Computed values

| formula | space group | system | theory | E_vac − E_F [eV] |
|---|---|---|---|---|
| (100) AgCu₂Al₃ surface | C2 | 4.5 Å thick layer | DFT (r2SCAN) | 4.53 |